Calculated properties

| Compound | Case | Functional | Remark | Result |
|---|---|---|---|---|
| the gas-phase reaction Zn(vinyl)2 → ZnH(vinyl) + C2H2 | - | transition-state theory on ωB97M(2)//PBE0-D3(BJ) | not checked against measurements | log10 of the high-pressure-limit unimolecular rate constant k∞ in s⁻¹ at 200 °C -13.2; log10 of the high-pressure-limit unimolecular rate constant k∞ in s⁻¹ at 300 °C -8.6; log10 of the high-pressure-limit unimolecular rate constant k∞ in s⁻¹ at 400 °C -5.3 |
| reaction AlCpI* → Al(Cp)* + I* on Al/Ir-terminated IrAl(110) | - | optB88-vdW//rev-vdW-DF2 | this method puts whole depositions too far uphill | Δ_rE for separately adsorbed species -0.13 eV |
| hydrogen-passivated Si(100)-2×1 surface with one hydrogen atom on each dimer atom | etch step (*Si)2(*SiH)SiF + HF(g) + H2O(g) → (*Si)2SiF2 + *SiH2 + H2O(g) (HF breaking the Si-Si dimer bond, with H2O as the proton's relay; biaxially strained by +2%), cell area 1.23 nm² | r2SCAN+rVV10 | its k-points omit Γ, so the gap may be too wide | slab HOMO energy vs. vacuum before the reaction step -5.61 eV; vacuum-referenced lowest unoccupied eigenvalue of the slab prior to the step -4.00 eV; highest occupied eigenvalue of the reacted slab, referenced to the vacuum level, with no gas-phase products present -5.61 eV; E_LUMO − E_vac of the slab (after the step, any gaseous product desorbed) -3.94 eV |
| free pair of neutral aluminum and strontium atoms | lowest electronic state found, unrestricted calculation | scalar-relativistic CCSD(T) | unlike r2SCAN's | net number of unpaired electrons at 0.35 Å 1; net number of unpaired electrons at 0.8 Å 1; net number of unpaired electrons at 1.8 Å 3; net number of unpaired electrons at 2.8 Å 1 |
| gaseous Bi(vinyl)⁺ | doublet, cation of: vinylbismuth | ωB97X-D3(BJ) | - | distance from the bismuth centre to a ligand carbon atom 2.136 Å |
| amorphous multicomponent oxide with In, Ga and Zn cations in a mole ratio of 3:1:2 | O atom (bonded to 1 In, 1 Ga and 1 Zn; 3.45 Å from the defect) at interstitial H (charge +1; as a hydroxyl; nearest metals Zn at 2.4 Å, In at 2.5 Å, In at 2.7 Å, Ga at 3.0 Å and In at 3.0 Å) | r2SCAN | such values missed their lab check; a learned potential made the glass | ¹⁷O quadrupolar coupling constant C_Q 5.18 MHz; quadrupolar asymmetry 0.20 |
| ion-pair process [CuI]2(g) + e⁻ → CuI⁺(g) + CuI⁻(g) + e⁻ | - | ωB97M-V//ωB97X-D3(BJ) | not checked against measurements | thermodynamic threshold (T = 0 K) 9.75 eV |
| In-doped wurtzite AlN with In on 33.3% of cation sites | (0001) thin film under -3% biaxial strain, one quasirandom Al32In16N48 supercell | r2SCAN | not checked against measurements | a 3.150 Å; c-axis lattice constant 5.328 Å |
| monoclinic (P21/c) Hf0.5Zr0.5O2 with Al on 3.12% of the cation sites, Y on 3.12% of the cation sites and compensating vacancies on 1.56% of the O sites | stress-free, one quasi-random Hf15Zr15AlYO63 cell | HSE06 | not checked against measurements | calculated band-gap energy (counting any defect levels) 5.39 eV |
| α-cristobalite SiO2(101) with 4.9 single silanols per nm² | reaction O-SiH(NMe2)2* + O → O-SiH(NMe2)(NMeCH2)* + OH (hydrogen abstraction by a radical; following O-H* + SiH(NMe2)3 → O-SiH(NMe2)2* + HNMe2; the grafted Si is bonded to one O of the surface), 1.63 nm² cell | HSE06-D3(BJ)//r2SCAN+rVV10 | not checked against measurements | energy of reaction between isolated reactants and isolated products -0.51 eV; reaction energy at the most stable site found, from separated reactants to separated products -0.54 eV |
| I atom loss from gaseous BBr2I to form BBr2 | - | ωB97M-V//ωB97X-D3(BJ) | not checked against measurements | BDE at 0 K 3.39 eV |
| amorphous Ta2O5 with 4.7 OH per nm² | reaction [C6H5N]H* + Ru(EtCp)2 → [C6H5N]Ru(EtCp)* + EtCpH (Ru(EtCp)2 = bis(ethylcyclopentadienyl)ruthenium) at a full inhibitor layer of aniline (bound by aniline + OH* → C6H6N* + H2O; 3.9 per nm²), 1.27 nm² cell, gas at 10 Pa | transition-state theory on r2SCAN+rVV10 | not checked against measurements; a higher saddle may lie on the way; a spectator ligand has slipped on or left its metal; an unconfirmed saddle; one patch of a glass that a learned potential made; the slab has a lower form; with estimated vibrations | Arrhenius activation energy E_a with the adsorbed state as initial state, T = 250 °C 3.73 eV; log10 of the attempt frequency for reaction from the adsorbed state in s⁻¹ at 250 °C 12.0; lg(k/s⁻¹) for the reaction starting from the adsorbed state, 250 °C -23.9; log10 of the back-reaction rate constant in s⁻¹ at 250 °C 7.3; log10 of the reaction probability at 250 °C -36.4 |